Calculated properties

Formula & System & Theory & Remark & Result \\
\hline
gaseous GeCl3(OCH2CF3) & name: trichloro(2,2,2-trifluoroethoxy)germane & ωB97M-V//ωB97X-D3(BJ) & not checked against measurements & vertical ionization energy 11.54 eV; adiabatic ionization energy 10.68 eV; vertical electron affinity 0.31 eV; adiabatic electron affinity 1.99 eV; anion vertical detachment energy 3.74 eV \\
gaseous RhH(CO) & name: carbonylhydridorhodium & r²SCAN-D4//ωB97X-D3(BJ) & not checked against measurements & vertical ionization energy 8.27 eV; adiabatic ionization energy 8.27 eV; vertical electron affinity 0.71 eV; adiabatic electron affinity 1.25 eV; anion vertical detachment energy 2.14 eV \\
gaseous SiH4 & name: silane & B2GP-PLYP-D3(BJ)//ωB97X-D3(BJ) & - & vertical ionization energy 12.68 eV \\
gaseous Ga(OMe) & name: methoxogallium & PBE0-D3(BJ)//ωB97X-D3(BJ) & not checked against measurements & vertical ionization energy 9.19 eV; adiabatic ionization energy 8.85 eV \\
gaseous Mo(C2H4) & name: (ethylene)molybdenum & PBE0-D3(BJ)//ωB97X-D3(BJ) & not checked against measurements & vertical ionization energy 7.04 eV; adiabatic ionization energy 6.53 eV; vertical electron affinity 0.37 eV \\
gaseous Ru(EtCp)Me & name: (ethylcyclopentadienyl)(methyl)ruthenium & B2GP-PLYP-D3(BJ)//ωB97X-D3(BJ) & not checked against measurements & vertical ionization energy 7.11 eV; adiabatic ionization energy 6.79 eV \\
gaseous ClF5 & name: chlorine pentafluoride & ωB97M-V//ωB97X-D3(BJ) & not checked against measurements & vertical ionization energy 13.31 eV; adiabatic ionization energy 12.61 eV; vertical electron affinity 1.20 eV; adiabatic electron affinity 4.01 eV \\
gaseous RuF2(OH) & name: difluoro(hydroxo)ruthenium & r²SCAN-D4//ωB97X-D3(BJ) & not checked against measurements & vertical ionization energy 9.88 eV; adiabatic ionization energy 9.43 eV; vertical electron affinity 1.94 eV \\
gaseous MoCp(OH) & name: (cyclopentadienyl)(hydroxo)molybdenum & PBE0-D3(BJ)//ωB97X-D3(BJ) & not checked against measurements & vertical ionization energy 6.23 eV; adiabatic ionization energy 6.07 eV; vertical electron affinity 0.15 eV; adiabatic electron affinity 0.19 eV; anion vertical detachment energy 0.19 eV \\
gaseous ClO2F & name: fluorodioxochlorine & ωB97M-V//ωB97X-D3(BJ) & not checked against measurements & vertical ionization energy 12.96 eV; adiabatic ionization energy (the cation is in loosely held pieces) 12.53 eV; vertical electron affinity 0.23 eV; adiabatic electron affinity (the anion is much stretched) 2.31 eV \\
gaseous CBr2 & name: dibromomethylene & CCSD(T)//ωB97X-D3(BJ) & - & vertical ionization energy 9.52 eV; adiabatic ionization energy 8.84 eV \\
gaseous ClCN & name: cyanogen chloride & r²SCAN-D4//ωB97X-D3(BJ) & this method's mean absolute error is over its lab check's limit & vertical ionization energy 12.18 eV; adiabatic electron affinity 1.06 eV \\
gaseous AgCl & name: silver monochloride & CCSD(T)//ωB97X-D3(BJ) & - & vertical ionization energy 10.00 eV \\
gaseous IrO2Br2 & name: dibromodioxoiridium & r²SCAN-D4//ωB97X-D3(BJ) & not checked against measurements; the double hybrid and the other functionals disagree & vertical ionization energy 9.32 eV \\
gaseous N2F4 & name: tetrafluorohydrazine & r²SCAN-D4//ωB97X-D3(BJ) & this method's mean absolute error is over its lab check's limit & vertical ionization energy 12.08 eV \\
gaseous SnH3Me & name: trihydrido(methyl)tin & B2GP-PLYP-D3(BJ)//ωB97X-D3(BJ) & not checked against measurements & vertical ionization energy 10.58 eV; adiabatic ionization energy 9.44 eV \\
gaseous Pt(MeCp)Me & name: methyl(methylcyclopentadienyl)platinum & PBE0-D3(BJ)//ωB97X-D3(BJ) & not checked against measurements; a ground state's spin is unsure & vertical ionization energy 7.33 eV; adiabatic ionization energy 6.75 eV; vertical electron affinity 0.87 eV; adiabatic electron affinity (the anion is rearranged) 1.47 eV \\
gaseous SiH2BrI & name: bromoiodosilane & ωB97M-V//ωB97X-D3(BJ) & - & vertical ionization energy 9.87 eV; adiabatic ionization energy 9.65 eV \\
gaseous Si(NMe2) & name: (dimethylamido)silicon & ωB97M-V//ωB97X-D3(BJ) & not checked against measurements & vertical ionization energy 6.32 eV; adiabatic ionization energy 6.23 eV \\
gaseous HfF4(C2H4) & name: (ethylene)tetrafluorohafnium & ωB97M-V//ωB97X-D3(BJ) & not checked against measurements & vertical ionization energy 11.71 eV; adiabatic ionization energy (the cation is in loosely held pieces) 10.19 eV; adiabatic electron affinity 1.17 eV; anion vertical detachment energy 2.69 eV \\
gaseous Ge(SiH3)2 & name: bis(silyl)germanium & CCSD(T)//ωB97X-D3(BJ) & - & vertical ionization energy 8.67 eV \\
gaseous GeEt3Cl & name: chlorotriethylgermane & B2GP-PLYP-D3(BJ)//ωB97X-D3(BJ) & not checked against measurements & vertical ionization energy 9.64 eV; adiabatic ionization energy 8.82 eV \\
gaseous Si(SiH3)Cl3 & name: trichloro(silyl)silane & CCSD(T)//ωB97X-D3(BJ) & - & vertical ionization energy 10.72 eV; adiabatic ionization energy 9.77 eV \\
gaseous Ta(NtBu)Cl3 & name: (tert-butylimido)trichlorotantalum & PBE0-D3(BJ)//ωB97X-D3(BJ) & not checked against measurements & vertical ionization energy 9.39 eV; adiabatic ionization energy 8.91 eV; vertical electron affinity 0.75 eV; adiabatic electron affinity 1.11 eV; anion vertical detachment energy 1.73 eV \\